Formula & System & Functional & Remark & Result \\
\hline
Ru(0001) with 1 ML of H in fcc hollow sites & tetrakis(ethylmethylamido)hafnium adsorbed, at a gas pressure of 10 Pa, in a 1.01 nm² simulation cell & transition-state theory on rev-vdW-DF2//r2SCAN+rVV10 & not checked against measurements; another reaction may be faster; crowded by its periodic images & log10 of the equilibrium fractional coverage by the intact molecule, ignoring reactions (250 °C) -5.9 \\
bare W(110) slab & HfCl4 adsorbed on a full inhibitor layer of octylphosphonic acid (bound by OctPO3H2 → PC8H18O3* + ½ H2; 5.4 per nm²), less one molecule per cell,, lateral cell area: 1.48 nm² & transition-state theory on optB88-vdW//r2SCAN+rVV10 & not checked against measurements; the reference layer relaxed to a lower form; with estimated vibrations & log10 of the rate constant of molecular desorption in s⁻¹ (150 °C) 11.8; log10 of the rate constant of molecular desorption in s⁻¹ (250 °C) 12.7 \\
amorphous SiO$_2$ with 4.1×10¹⁴ OH/cm² & reaction [C6H5O]* + Ru(EtCp)2 → EtCp* + [C6H5O]Ru(EtCp) (Ru(EtCp)2 = bis(ethylcyclopentadienyl)ruthenium) at a full inhibitor layer of phenol (bound by phenol + OH* → C6H5O* + H2O; 4.1 per nm²), less one molecule per cell,, lateral cell area: 1.45 nm² & r2SCAN+rVV10 & not checked against measurements; from a constrained structure, not a true saddle; one patch of a glass that a learned potential made; the slab has a lower form & transition-state energy (relative to the separated reactants) 3.69 eV; activation barrier (from the adsorbed state) 4.60 eV \\
bare Cu(111) slab & reaction Ir(MeCp)(chd) → Ir(MeCp)* + chd* (Ir(MeCp)(chd) = (1,3-cyclohexadiene)(methylcyclopentadienyl)iridium), lateral cell area: 0.88 nm² & rev-vdW-DF2//r2SCAN+rVV10 & r2SCAN+rVV10 missed its lab check on barriers & activation barrier (from the adsorbed state) 0.96 eV; transition-state energy (relative to the separated reactants) 0.29 eV \\
bare TiN(100) & reaction [C2H6N]* + WCl5 → Cl* + [C2H6N]WCl4* at a full inhibitor layer of bis(dimethylamino)dimethylsilane (bound by SiMe2(NMe2)2 → SiC4H12N* + C2H6N*; 1.1 per nm²), 1.78 nm² cell, gas at 10 Pa & transition-state theory on optB88-vdW//r2SCAN+rVV10 & not checked against measurements; from a constrained structure, not a true saddle; in the adsorbed product the ligand only bridges to the surface; its electronic state is in doubt; no saddle was found; other bonds change too; with estimated vibrations & log10 of the net rate per site in s⁻¹, ignoring competing reactions (250 °C) 4.1; log10 of the net rate per site in s⁻¹, ignoring competing reactions (400 °C) 4.0; log10 of the net rate per site in s⁻¹, ignoring competing reactions (550 °C) 4.0 \\
bare Co(0001) slab & reaction C4H10O3P* + H2O → BuPO3H2 + OH* at a full inhibitor layer of butylphosphonic acid (bound by BuPO3H2 → PC4H10O3* + ½ H2; 5.4 per nm²), lateral cell area: 1.47 nm² & rev-vdW-DF2//r2SCAN+rVV10 & r2SCAN+rVV10 missed its lab check on layers' densities and losses; a lower path may exist; a structure isn't fully relaxed & activation barrier (from the adsorbed state) 0.92 eV; transition-state energy (relative to the separated reactants) 0.92 eV \\
amorphous Al2O3 with 7.2 F per nm² & reaction HfCl4 → HfCl3* + Cl* at a full inhibitor layer of (dimethylamino)trimethylsilane (bound by SiMe3(NMe2) → SiMe3(NMe2)*; 0.9 per nm²), 1.11 nm² cell, gas at 10 Pa & transition-state theory on HSE06-D3(BJ)//r2SCAN+rVV10 & not checked against measurements; from a constrained structure, not a true saddle; one patch of a glass that a learned potential made; the product can fall back, so it assumes a further step that takes 1 s; the slab has a lower form; with estimated vibrations & log10 of the net rate per site in s⁻¹, ignoring competing reactions (150 °C) -1.2; log10 of the net rate per site in s⁻¹, ignoring competing reactions (250 °C) -1.2; log10 of the net rate per site in s⁻¹, ignoring competing reactions (350 °C) -2.9 \\
amorphous HfO$_2$ with 6.7×10¹⁴ OH/cm² & reaction Mo(NMe2)4 → Mo(NMe2)3* + NMe2* (Mo(NMe2)4 = tetrakis(dimethylamido)molybdenum), lateral cell area: 1.19 nm² & rev-vdW-DF2//r2SCAN+rVV10 & r2SCAN+rVV10 missed its lab check on barriers; a lower path may exist; a spin crossing wasn't calculated; a structure isn't fully relaxed; crowded by its periodic images; one patch of a glass that a learned potential made; other bonds change too; the path was followed in a higher electronic state & activation barrier (from the adsorbed state) 1.37 eV; transition-state energy (relative to the separated reactants) 0.38 eV \\
θ-TaN(0001) terminated by a full layer of NH at the next N sites & (dimethylamino)trimethylsilane adsorbed, lateral cell area: 0.89 nm² & r2SCAN+rVV10 & not checked against measurements; a structure isn't fully relaxed & molecular adsorption energy (negative if bound) -0.67 eV \\
GaN(0001), with OH on three in four of the top Ga atoms and H2O on the rest & reaction O-H* + MoF6 → O-MoF5* + HF, 1.05 nm² cell, gas at 10 Pa & transition-state theory on r2SCAN+rVV10 & this method missed its lab check on sticking probabilities; a higher saddle may lie on the way; includes a surface proton's move; the polar slab has an unscreened field; the slab has a lower form & Arrhenius activation energy of the reaction from the adsorbed state (250 °C) 0.60 eV; log10 of the prefactor of the reaction from the adsorbed state in s⁻¹ (250 °C) 13.8; log10 of the rate constant of the reaction from the adsorbed state in s⁻¹ (250 °C) 8.0 \\
Cu2O(100) with 5.6 bridging OH per nm² (a model of copper's native oxide), carrying the product of O-H* + Mo(NtBu)2(NMe2)2 → O-Mo(NtBu)2(NMe2)* + HNMe2 & reaction Mo(NtBu)2(NMe2)* + H2 → MoH(NtBu)2* + HNMe2, lateral cell area: 1.43 nm² & r2SCAN+rVV10 & not checked against measurements & reaction energy (from the separated reactants to the adsorbed products) -0.15 eV; reaction energy (from the separated reactants to the separated products) 0.86 eV; desorption energy of the gaseous product 1.01 eV \\
wurtzite-phase ZnO(0001) hydroxylated to a coverage of 5.6 bridge-bonded OH per nm² & bis(ethylcyclopentadienyl)ruthenium adsorbed on a full inhibitor layer of (dimethylamino)trimethylsilane (bound by SiMe3(NMe2) + H* → SiC3H9* + C2H7N; 2.8 per nm²), less one molecule per cell,, at a gas pressure of 10 Pa, in a 1.44 nm² simulation cell & transition-state theory on rev-vdW-DF2//r2SCAN+rVV10 & not checked against measurements; the polar slab has an unscreened field; with estimated vibrations & log10 of the equilibrium fractional coverage by the intact molecule, ignoring reactions (250 °C) -7.1 \\
amorphous Si3N4 with 4.3 NH2 and 4.3 NH per nm², carrying the product of N-H* + Ru(acac)3 → N-Ru(acac)2* + Hacac & H2 adsorbed, 2.33 nm² cell & r2SCAN+rVV10 & one patch of a glass that a learned potential made; the slab has a lower form & shortest distance from the molecule's H to the surface's C 2.79 Å; net Bader charge of the adsorbed molecule 0.00 e \\
a-MoO$_3$ with 4.1 OH/nm² (Mo native oxide model) & reaction Ru(tmm)(CO)3 → Ru(tmm)(CO)2* + CO (Ru(tmm)(CO)3 = tricarbonyl(trimethylenemethane)ruthenium), at a gas pressure of 10 Pa, in a 1.46 nm² simulation cell & transition-state theory on rev-vdW-DF2//r2SCAN+rVV10 & this method missed its lab check on sticking probabilities; an approximate top, which may be no true saddle; its electronic state is in doubt; one patch of a glass that a learned potential made & log10 of the rate constant of the reaction from the adsorbed state in s⁻¹ (250 °C) -0.7 \\
bare Mo(110) slab & reaction [C6H5N]H* + Al(iBu)3 → [C6H5N]Al(iBu)2* + isobutane (Al(iBu)3 = triisobutylaluminium) at a full inhibitor layer of aniline (bound by aniline → C6H6N* + ½ H2; 2.6 per nm²), lateral cell area: 1.54 nm² & optB88-vdW//r2SCAN+rVV10 & not checked against measurements & transition-state energy (relative to the separated reactants) -0.07 eV; activation barrier (from the adsorbed state) 1.25 eV; reaction energy (from the separated reactants to the adsorbed products) -1.96 eV; reaction energy (from the separated reactants to the separated products) -1.43 eV \\
Si(100)-(2×1), with one OH and one H on each dimer, and every OH on the same side of the row & reaction Si-H* + Ru(dmbd)(CO)3 → Si-Ru(CO)3(dmbd·H)* (Ru(dmbd)(CO)3 = tricarbonyl(2,3-dimethylbutadiene)ruthenium), 1.18 nm² cell & rev-vdW-DF2//r2SCAN+rVV10 & not checked against measurements & reaction energy (from the separated reactants to the adsorbed products) -0.28 eV \\